Computed values

Compound  Space group  Case  Method  Remark  E − E_bulk per atom at 0 K [eV per atom]  Effective surface energy γ_eff at 0 K (excess energy per nominal area) [J m-2]
Ru  P63/mmc  free-standing 0.47 nm thick (10-10) film, 4 atomic layers, both faces Ru-terminated and cut 0.78 Å above the next layer  r2SCAN  not checked against measurements  1.090  3.02
platinum  Fm-3m, #225  freestanding [110]-oriented nanowire, 1.26 nm in diameter,, periodic cell containing 23 atoms  PBEsol  not checked against measurements  0.621  2.09